high-temperature hexagonal CsCuCl3: calculated and measured properties

### Lattice constant c
| source | value | notes |
|---|---|---|
| GGA-PBE | 6.038 Å | calculated |
| experiment | 6.15 Å | α, hexagonal perovskite, 466 K |
| experiment | 6.141 Å | α, single crystal, 430 K, X-ray diffraction |

### Lattice constant a
| source | value | notes |
|---|---|---|
| GGA-PBE | 7.343 Å | calculated |
| experiment | 7.212 Å | α, single crystal, 430 K, X-ray diffraction |
| experiment | 7.229 Å | α, single crystal, 470 K, X-ray diffraction |
| experiment | 7.245 Å | α, hexagonal perovskite, 466 K |